First-principles data

| compound | space group | system | theory | remark | result |
|---|---|---|---|---|---|
| tetragonal strontium titanium oxide | #140 | Cu on the Ti site (Cu_Ti), charge -1, spin 1, about C1 symmetry, nucleus: Ti with 6 O at 1.87 to 2.04 Å, 3.85 Å from the atom with the most spin, mean of 3 alike | HSE06 | hardly checked against measurements for such a metal; some of the distortion may be the host's own | A_iso(⁴⁷Ti) -4.94 MHz; dipolar hyperfine constant T for ⁴⁷Ti (A∥ = a_iso + 2T) -0.73 MHz |
| bixbyite In2O3 | Ia-3 | Ti on In's site next to interstitial O, charge 0, spin 1/2, on the In site with 6 O at a mean 2.19 Å, about C1 symmetry, nucleus: Ti with 7 O at 1.85 to 2.23 Å, part of the defect, 1.85 Å from the atom with the most spin | HSE06 | transition-metal guests' couplings missed their lab check; this charge is never the stable one; much of the isotropic part may be the PAW potential's error; the orbital term is left out, and may be large | A_iso(⁴⁷Ti) 4.00 MHz |
| anatase titanium(IV) oxide | #141 | N on the O site (N_O), charge +2, spin 1/2, about Cs symmetry, nucleus: Ti with 5 O at 1.84 to 1.96 Å and 1 N at 2.08 Å, 2.08 Å from the atom with the most spin | r²SCAN on HSE06 geometries | this charge is never the stable one; in a test radical the isotropic part was over 25% off the all-electron value | A_iso(⁴⁷Ti) 3.98 MHz; dipolar hyperfine constant T for ⁴⁷Ti (A∥ = a_iso + 2T) 0.19 MHz |
| 4H-carborundum | - | Ti on the Si site paired with a Si-site vacancy (Ti_Si–V_Si), 4H polytype, charge -2, spin 1, on the hexagonal site of Si and the quasi-cubic site of Si, about Cs symmetry, nucleus: Ti with 4 C at 1.85 to 2.10 Å, part of the defect, 4.4 Å from the atom with the most spin | r²SCAN on HSE06 geometries | transition-metal guests' couplings missed their lab check; in a test radical the isotropic part was over 25% off the all-electron value | A_iso(⁴⁷Ti) 0.34 MHz; dipolar hyperfine constant T for ⁴⁷Ti (A∥ = a_iso + 2T) 0.08 MHz |
| monoclinic zirconium oxide | - | Ti on the Zr site (Ti_Zr), charge +2, spin 1, about C1 symmetry, nucleus: Ti with 7 O at 1.89 to 2.17 Å, part of the defect, 2.11 Å from the atom with the most spin | DD-PBE0 on HSE06 geometries | transition-metal guests' couplings missed their lab check; a lower, rearranged state exists; much of the isotropic part may be the PAW potential's error; the orbital term is left out, and may be large | A_iso(⁴⁷Ti) 3.14 MHz |
| ordered Hf0.5Zr0.5O2 | #7 | Ti on the Hf site (Ti_Hf), polar orthorhombic phase, Hf and Zr in alternate (001) planes, charge +2, spin 1, about C1 symmetry, nucleus: Ti with 7 O at 1.90 to 2.21 Å, part of the defect, 2.21 Å from the atom with the most spin | PBEsol on HSE06 geometries | transition-metal guests' couplings missed their lab check; a lower, rearranged state exists; much of the isotropic part may be the PAW potential's error; the orbital term is left out, and may be large | A_iso(⁴⁷Ti) 2.68 MHz |
| monoclinic HfO2 | P21/c | Ti on Hf's site next to interstitial H, charge 0, spin 1/2, about C1 symmetry, nucleus: Ti with 7 O at 2.08 to 2.20 Å and 1 H at 2.20 Å, part of the defect and with the most spin | PBEsol on HSE06 geometries | transition-metal guests' couplings missed their lab check; much of the isotropic part may be the PAW potential's error; the orbital term is left out, and may be large | A_iso(⁴⁷Ti) 34.0 MHz |